Calculated properties

formula; symmetry; case; method; remark; result
PtAgCu₂(110) surface; No. 123; 5.9 Å film; DFT (r2SCAN); doubtful; density of states N(E) averaged over approximately E_F ± 0.2 eV 0.366 states/eV per atom
Mn5Fe2Ni3; P4/mmm; (110) surface, 4.0 Å film; hybrid DFT (HSE06); -; "density of states N(E) averaged over approximately E_F ± 0.2 eV 0.378 states/eV per atom; largest local magnetic moment (spin contribution) 4.196 μB"
Ag₈In₃(110) surface; No. 12; 3.7 Å film; DFT (LDA); -; density of states N(E) averaged over approximately E_F ± 0.2 eV 0.411 states/eV per atom
IrIn₃(010) surface; No. 63; 9.6 Å film; optB88-vdW; -; density of states N(E) averaged over approximately E_F ± 0.2 eV 0.511 states/eV per atom
Sc₃Pd₂In₃(101̄0) surface; No. 189; 12.8 Å film; optB88-vdW; -; density of states N(E) averaged over approximately E_F ± 0.2 eV 0.804 states/eV per atom
Hf₃PtAl₃Ge₂; No. 189; -; SG4; -; density of states N(E) averaged over approximately E_F ± 0.2 eV 0.692 states/eV per atom
Y₂CoAl(110) surface; No. 123; 7.2 Å film; hybrid DFT (HSE06); -; "density of states N(E) averaged over approximately E_F ± 0.2 eV 0.516 states/eV per atom; spin polarization near the Fermi level 11.41 %; largest local magnetic moment (spin contribution) 1.848 μB"
La4RuIr; Cmmm; (100) surface, 14.1 Å film; r²SCAN+SOC; -; density of states N(E) averaged over approximately E_F ± 0.2 eV 0.657 states/eV per atom
CaPtGa; No. 187; -; optB86b-vdW; -; "density of states N(E) averaged over approximately E_F ± 0.2 eV 0.574 states/eV per atom; average Fermi velocity 6.224 10⁵ m/s"
Ca4PdAu2Ag; R-3m; (11-20) surface, 7.6 Å film; DFT (r2SCAN); doubtful; density of states N(E) averaged over approximately E_F ± 0.2 eV 0.493 states/eV per atom
CoPtZn₂(110) surface; No. 225; 4.2 Å film; DFT (r2SCAN); -; "density of states N(E) averaged over approximately E_F ± 0.2 eV 0.442 states/eV per atom; spin polarization near the Fermi level -4.44 %; largest local magnetic moment (spin contribution) 1.911 μB"
NiFe; -; (110) thin film, about 10 Å thick ({110} on the underlying cubic axes), with Mn for the outermost Fe; DFT (PBEsol); -; "density of states N(E) averaged over approximately E_F ± 0.2 eV 0.921 states/eV per atom; spin polarization near the Fermi level -61.05 %; largest local magnetic moment (spin contribution) 3.765 μB"